Simulation summary

Formula & Symmetry & Case & Functional & Computed energy band gap [eV] \\
\hline
Co2Ni5Pt4 & Cm, #8 & - & HSE & 0.00 \\
P5SbSr6 & P31m, #157 & constrained to the Ca6SbP5 lattice & BLYP & 0.25 \\